compound  theory  remark  activation energy including any defect formation (along [1-10]) [eV]  activation energy including any defect formation (along [11-3]) [eV]
Al diffusion along the Σ11 (332)[1-10] symmetric tilt grain boundary in fcc Cu  r2SCAN meta-GGA  this method missed its lab check  1.22  1.65